Ba₂ThZrO₆ [C2/m, #12] was studied in G0W0@r2SCAN, with spin-orbit coupling where it matters, at 300 K, where its electron DOS effective mass (G0W0) equals 0.66 mₑ.